Calculated properties

DFT-HSE06 gives K2Mg2Si2O7 (space group P-31m) a lattice constant a of 5.091 Å, a lattice constant c of 6.588 Å, a density of 3.312 g/cm³, a mean distance to the nearest neighbour of 1.881 Å, a shortest distance from K to its first shell of neighbours of 2.741 Å and a longest distance from K to its first shell of neighbours of 3.393 Å.
DFT-HSE06 gives Cs2K2OI2 (space group I4/mmm) a lattice constant a of 5.517 Å, a density of 3.535 g/cm³ and a mean distance to the nearest neighbour of 3.041 Å.
DFT-r2SCAN predicts that monoclinic Na2Ga2O2SSe (space group Pm, No. 6) (+2% biaxial strain in the (001) plane) has a lattice constant a of 5.760 Å, a lattice constant b of 3.809 Å, a lattice constant c of 7.125 Å, a density of 3.489 g/cm³, a mean distance to the nearest neighbour of 2.107 Å and a shortest distance from Na to its first shell of neighbours of 2.351 Å.
DFT-r2SCAN gives monoclinic CdSnS2 (space group C2/m, No. 12) (-2.4% biaxial strain in the (001) plane) a lattice constant a of 12.86 Å, a lattice constant b of 3.896 Å, a lattice constant c of 7.097 Å, a density of 5.603 g/cm³, a mean distance to the nearest neighbour of 2.725 Å and a shortest distance from Sn to its first shell of neighbours of 2.788 Å.